Calculated properties

formula; symmetry; case; method; remark; result
intermetallic Co2Pd6Ni; Fmmm; (100) surface, 3.8 Å slab; HSE06; -; work function φ 4.7 eV
WAg; Cmme; (100) surface, 9.4 Å film; r2SCAN; -; work function φ 4.1 eV
intermetallic LaY5Bi6; C2/m; -; HSE06; -; DOS near E_F (about ±0.4 eV) 0.099 states/eV per atom
CaLaCo4Ge4; P4/mmm; -; HSE06; -; DOS near E_F (about ±0.2 eV) 0.373 states/eV per atom
barium magnesium platinum silicide BaMg2PtSi; I4mm; neutral Si interstitial (Si_i), 25-atom supercell; PBEsol; doubtful: the average over energy may be far from the value at the Fermi level itself, and can even change the other way; DOS near E_F (about ±0.4 eV) 0.419 states/eV per atom
potassium lead tin arsenide K2PbSnAs2; P3m1; -; PET-MAD-S 1.6+D3(BJ) (machine-learned potential); -; frequency of the lowest Γ-point optical mode (negative values denote imaginary frequencies) 41.13 1/cm
fluorite-type Al2Au; -; Mg-on-Al substitution (MgAl), substituted fraction x = 1/32; PBEsol; doubtful; ΔE_sub 0.1 eV
intermetallic Hf2NbAl; P4/mmm; neutral Al on the Hf site (AlHf), 32-atom supercell, referenced to the pure elements; HSE06; doubtful: it includes the strain energy of another functional's geometry; formation energy -1.0 eV